Computed values

Fm-3m RbF(100) on R-3m Ba3V2O8(01-12)
functional: r2SCAN+rVV10
ideal work of separation: 0.43 J/m2
minimum distance across the interface d_min: 2.60 Å
interface dipole potential: -0.87 eV